First-principles data

SrCaMg2O8 in P-1
functional: PBE0@PBE
calculated band gap: 6.09 eV

SrCaPBr in P4/mmm, (110) surface plane, 9.2 Å thick layer
functional: PBEsol+D3(BJ)
ionization potential: 3.32 eV

wurtzite gallium arsenide, (10-10) surface plane, 3.5 Å thick layer
functional: GGA-PBE
calculated smallest direct gap: 1.799 eV
expt.: bulk GaAs (zincblende, F-43m): band gap 1.42 eV (298 K)

CdHgSSe in P3m1
functional: DFT-LDA
remark: without LO-TO splitting
top optical phonon: 264 cm⁻¹

WMoGeSi3 in Amm2, (010) surface plane, 4.6 Å thick layer
functional: GGA-PBEsol
density of states within about 0.2 eV of the Fermi level: 0.651 states/eV per atom

BaTl2 in P6_3/mmc, (10-10) surface plane, 13.6 Å thick layer
functional: GGA-PBEsol
work function: 3.97 eV

RuCo2IrSi8 in Cmmm
functional: revPBE
remark: doubtful: it includes the strain energy of another functional's geometry
energy of formation: -0.33 eV per atom

TiMoN2 in P-6m2, (11-20) surface plane, 5.7 Å thick layer
functional: GGA-PBEsol
density of states within about 0.2 eV of the Fermi level: 0.722 states/eV per atom

Co2Ni2PtCuAl6 in Pmm2
functional: PET-OMat-S (machine-learned potential)
energy of formation: -0.60 eV per atom

PdIr3Co12 in P-6m2
functional: SevenNet-l3i5 (machine-learned potential)
elastic Debye temperature: 364.7 K

Ga4AlSb5 in R3m, (11-20) surface plane, 8.8 Å thick layer
functional: PBEsol+D3
ionization potential: 4.54 eV

PbSn3O8 in Cmmm, (010) surface plane, 10.3 Å thick layer
functional: r²SCAN+D3(BJ)
electron affinity: 6.99 eV